Simulation summary

- Au2CNV4 (#164): PET-OMat-S (machine-learned potential) lowest optical phonon at the zone centre (negative if imaginary) 56.72 cm⁻¹
- BeBr3Cs (#36): MACE-MPA-0 (machine-learned potential) lowest optical phonon at the zone centre (negative if imaginary) 28.76 cm⁻¹
- LaAg2Sn (P63/mmc): MACE-MPA-0 (machine-learned potential) lowest optical phonon at the zone centre (negative if imaginary) 58.24 cm⁻¹
- ordered InGa0.5Al0.5Se3 (#15): SevenNet-0+D3(BJ) (machine-learned potential) lowest optical phonon at the zone centre (negative if imaginary) 41.11 cm⁻¹